Simulation summary

CsAgHgSe2 (space group Cmme)
functional: r2SCAN+rVV10
Bader partial charge averaged over Cs sites: 0.81 e
Bader partial charge averaged over Ag sites: 0.20 e
Bader partial charge averaged over Hg sites: 0.37 e
Bader partial charge averaged over Se sites: -0.69 e

C16H11ClN2OS2 (space group P-1, #2)
functional: r2SCAN+rVV10
Bader partial charge averaged over C sites: 0.09 e
Bader partial charge averaged over H sites: 0.08 e
Bader partial charge averaged over O sites: -1.17 e
Bader partial charge averaged over N sites: -0.69 e
Bader partial charge averaged over S sites: 0.28 e
Bader partial charge averaged over Cl sites: -0.27 e

LiCa3SbO6 (space group R-3c, #167)
functional: DFT-r2SCAN
Bader partial charge averaged over Li sites: 0.90 e
Bader partial charge averaged over Ca sites: 1.59 e
Bader partial charge averaged over Sb sites: 3.00 e
Bader partial charge averaged over O sites: -1.45 e

Nd2Te5 (space group Cmcm)
functional: r2SCAN+rVV10
Bader partial charge averaged over Nd sites: 1.71 e
Bader partial charge averaged over Te sites: -0.68 e

Mg14GaBi (space group P-6m2, #187)
functional: DFT-r2SCAN
Bader partial charge averaged over Ga sites: -2.78 e
Bader partial charge averaged over Bi sites: -2.61 e

Rb2NaZn2F7 (space group I4/mmm, #139)
functional: DFT-r2SCAN
Bader partial charge averaged over Rb sites: 0.90 e
Bader partial charge averaged over Na sites: 0.93 e
Bader partial charge averaged over Zn sites: 1.51 e
Bader partial charge averaged over F sites: -0.82 e

NaInNpCl6 (space group P-31c)
functional: r2SCAN+U
Bader partial charge averaged over Na sites: 0.89 e
Bader partial charge averaged over In sites: 0.87 e
Bader partial charge averaged over Np sites: 2.36 e
Bader partial charge averaged over Cl sites: -0.69 e

Pb3Sn4S8 (space group C2/m, #12)
functional: r2SCAN+rVV10
Bader partial charge averaged over Pb sites: 1.06 e
Bader partial charge averaged over Sn sites: 1.22 e
Bader partial charge averaged over S sites: -1.01 e

C12H11ClN4O (space group P-1)
functional: r2SCAN+rVV10
Bader partial charge averaged over C sites: 0.40 e
Bader partial charge averaged over H sites: 0.17 e
Bader partial charge averaged over O sites: -1.20 e
Bader partial charge averaged over N sites: -1.30 e
Bader partial charge averaged over Cl sites: -0.23 e

Pd2Au3Al2 (space group C2/m, #12)
functional: DFT-r2SCAN
Bader partial charge averaged over Pd sites: -0.85 e
Bader partial charge averaged over Au sites: -0.70 e
Bader partial charge averaged over Al sites: 1.90 e

W5RuPt4 (space group P4/mmm, #123)
functional: DFT-r2SCAN
Bader partial charge averaged over W sites: 0.79 e
Bader partial charge averaged over Ru sites: -0.59 e
Bader partial charge averaged over Pt sites: -0.84 e

MgAg5Sn (space group C2/c, #15)
functional: DFT-r2SCAN
Bader partial charge averaged over Mg sites: 1.54 e
Bader partial charge averaged over Ag sites: -0.35 e
Bader partial charge averaged over Sn sites: 0.19 e

Mn4AuGeN2 (space group P-6m2, #187)
functional: DFT-r2SCAN
Bader partial charge averaged over Mn sites: 1.13 e
Bader partial charge averaged over Au sites: -0.72 e
Bader partial charge averaged over Ge sites: -0.56 e
Bader partial charge averaged over N sites: -1.61 e

CaPt2GaGe (space group P4/nmm, #129)
functional: DFT-r2SCAN
Bader partial charge averaged over Ca sites: 1.46 e
Bader partial charge averaged over Pt sites: -1.15 e
Bader partial charge averaged over Ga sites: 0.52 e
Bader partial charge averaged over Ge sites: 0.32 e

LaY4Al5 (space group P4/mmm, #123)
functional: DFT-r2SCAN
Bader partial charge averaged over La sites: 1.05 e
Bader partial charge averaged over Y sites: 1.35 e
Bader partial charge averaged over Al sites: -1.29 e

Sr2Ca6Ir (space group Fm-3m, #225)
functional: DFT-r2SCAN
Bader partial charge averaged over Sr sites: 0.74 e
Bader partial charge averaged over Ca sites: 0.40 e
Bader partial charge averaged over Ir sites: -3.89 e